Computed values

When Ag3 Li3 O8 Sb2 (space group R3) is calculated with DFT (r2SCAN) (remark: doubtful: the cell and its end members may not have kept one structure), the alloy formation enthalpy from the P4̄3n parent compounds Ag₃SbO₄ and Li₃SbO₄ is 26.26 meV atom⁻¹.
When Ag5 Li1 O8 Sb2 (space group P4̄) is calculated with DFT (PBEsol) (remark: doubtful: the cell and its end members may not have kept one structure), the alloy formation enthalpy from the P4̄3n parent compounds Ag₃SbO₄ and Li₃SbO₄ is -0.378 meV atom⁻¹.